First-principles data

compound; space group; system; theory; remark; result
Ga dangling bond (backed by two As and one O) with Si in place of the Ga near the interface of Al2O3 on Ga-terminated GaAs(001); -; 0.5 Å into the GaAs from interface 2, the lower cation-terminated (001) face of GaAs against Al2O3; HISS; "one site in one model; one charge is only metastable; includes a wider rearrangement of the stack; the same calculation in HSE06 missed its lab check"; "transition level above valence band of GaAs (0/-1) 2.65 eV; transition level above valence band of GaAs (-1/-2) 1.63 eV"
(La, Na) co-doped Ruddlesden-Popper Sr4Ti3O10 (1 La and 1 Na on Sr sites per 2 formula units); -; lowest arrangement found, stress-free, space group P1, the ideal Ruddlesden-Popper cell's axes a ≤ b; PBEsol on r2SCAN+rVV10 geometries; "not checked against measurements; the Ruddlesden-Popper cell can't hold tilts that may lower it"; "mean Born effective charge of O along a -3.07 e; mean Born effective charge of O along b -3.06 e; mean Born effective charge of O along c -2.78 e"
α-cristobalite SiO2(101) with 4.9 Cl per nm²; -; etch step (*O)3SiCl + HCl(g) → (*O)2SiCl2 + *OH (HCl breaking the Si-O back bond), 1.63 nm² cell; HSE06-D3(BJ)//r2SCAN+rVV10 with a CCSD(T) cluster correction; r2SCAN+rVV10 missed its lab check on barriers; "activation barrier (from the adsorbed state) 1.82 eV; transition-state energy (relative to the separated reactants) 1.65 eV; reverse barrier 0.70 eV; overall barrier (largest rise from any state to a later one) 1.82 eV"
a-HfOF2; -; reaction Hf(NMe2)3* + F* + Ga(NMe2)3(g) → Hf(NMe2)4* + GaF(NMe2)2(g) at a top Hf atom (originally bonded to 6 F), 1.39 nm² cell; RPBE//r2SCAN+rVV10; "not checked against measurements; one site of one small amorphous model"; reaction energy of the ligand's uptake 1.10 eV
wurtzite GaN; P63mc; Ge on Ga's site next to a vacancy of N, charge +1, spin 1/2, about C3v symmetry, nucleus: Ga with 4 N at 1.94 to 1.95 Å, 5.2 Å from the atom with the most spin; PBEsol on HSE06 geometries; -; "quadrupole coupling eQVzz/h of ⁶⁹Ga -1.20 MHz; net spin on the atom (in its Voronoi cell) 0.005 electrons"
a shorted capacitor of wurtzite Al0.67Sc0.33N (0001) between Mo(110) electrodes; -; 8 cation planes thick, ordered alloy with zigzag chains of the rarer cation, bcc Mo strained to fit the film, abrupt single-domain model, with Hf in place of all the outermost cations at its top interface, polarized toward the top interface; PBEsol on r2SCAN+rVV10 geometries; the same calculation in HSE06 missed its lab check; "electron barrier (interface that the polarization points away from) 0.66 eV; electron barrier (interface that the polarization points toward) 0.76 eV; hole barrier (interface that the polarization points away from) 2.08 eV; hole barrier (interface that the polarization points toward) 1.98 eV"
surface dissociation step SiFI2* + * → SiI2* + F* on Co/Si-terminated CoSi2(110); -; -; rev-vdW-DF2; "not checked against measurements; an adsorbate has partly split"; reaction energy (each species adsorbed separately) 0.27 eV
baddeleyite-type hafnium dioxide; -; fluorine-titanium pair (F_i–Ti_Hf), charge -2, spin 1/2, about C1 symmetry, nucleus: O with 1 Ti at 1.99 Å and 2 Hf at 2.01 to 2.02 Å, 1.99 Å from the atom with the most spin; r2SCAN on HSE06 geometries; -; "quadrupole coupling eQVzz/h of ¹⁷O 1.81 MHz; net spin on the atom (in its Voronoi cell) 0.017 electrons"
gaseous CoCp(py); -; name: (cyclopentadienyl)(pyridine)cobalt; binary-encounter-Bethe (BEB) theory on G0W0 levels//ωB97X-D3(BJ); not checked against measurements; "total electron-impact ionization cross section at 50 eV 29.9 Å²; total electron-impact ionization cross section at 70 eV 31.8 Å²; total electron-impact ionization cross section at 100 eV 31.3 Å²; total electron-impact ionization cross section at 200 eV 25.7 Å²; total electron-impact ionization cross section at 500 eV 15.7 Å²; total electron-impact ionization cross section at 1000 eV 9.68 Å²"
β-trisilicon tetranitride; -; silicon-aluminum pair (Si_N–Al_Si), on the N site with 3 Si neighbours at a mean 1.74 Å, net spin 0 μB at charge 0 and 1 μB at charge -1, in a metastable form at charge 0; HSE06 + one-dimensional multiphonon theory; "one charge is never the lowest (negative U); the pair isn't bound at some charges; such values missed their lab check badly, and real capture can be far faster"; "direct multiphonon capture cross-section at 300 K (electron capture at charge 0) 1.1e-18 cm²; direct multiphonon capture cross-section at 150 K (electron capture at charge 0) 5.9e-19 cm²; direct multiphonon capture cross-section at 450 K (electron capture at charge 0) 2.4e-18 cm²; direct multiphonon capture coefficient at 300 K (electron capture at charge 0) 1.5e-11 cm³/s; activation energy of the capture cross-section near 300 K (electron capture at charge 0) 0.04 eV"
Cu(hfac)(cod) adsorbed on Al/Cu-terminated θ-CuAl2(101); -; cod: 1,5-cyclooctadiene, hfac: hexafluoroacetylacetonate; detailed balance with unit sticking on rev-vdW-DF2; this method missed its lab check on binding energies; "log10 of the desorption rate constant in s⁻¹ (200 °C) -6.4; log10 of the desorption rate constant in s⁻¹ (300 °C) -2.0; log10 of the desorption rate constant in s⁻¹ (400 °C) 1.1"
transition state of the gas-phase protolysis Pt(CH3)2(cod) + (CH3)2NNH2 → Pt(CH3N(CH3)NH)(CH3)(cod) + CH4; -; "singlet path; cod: 1,5-cyclooctadiene"; ωB97X-D3(BJ); -; "magnitude of the imaginary frequency 1574 cm-1; Pt-H distance (additional bond between the two reactants) 2.04 Å; Pt-H Mayer bond order (additional bond between the two reactants) 0.12; total Hirshfeld charge on the first reactant's atoms 0.07 e"